DFT results

According to r2SCAN+SOC, the neutral point defect Vac_Al (site 2 of 4) in rhombohedral Hf3NbAl8 [R3m] (48-atom supercell, referenced to the pure elements) (remark: doubtful: it includes the strain energy of another functional's geometry) has a formation energy of 1.10 eV.

According to MS0, a neutral Ca vacancy in CaAl2Si2 [P63/mmc] (30-atom cell, from the pure elements) (remark: doubtful: it includes the strain energy of another functional's geometry) has a formation energy of 3.00 eV.

According to r2SCAN, a neutral H interstitial in YLuTa2O8 [C2] (24-atom cell, from the pure elements) has a formation energy of 2.24 eV.

At the PET-MAD-S 1.6 (machine-learned potential) level, the neutral point defect Vac_Ba (14-fold site) in triclinic Ba2AlSiP [P-1] (30-atom supercell, referenced to the pure elements) shows a formation energy of 3.95 eV.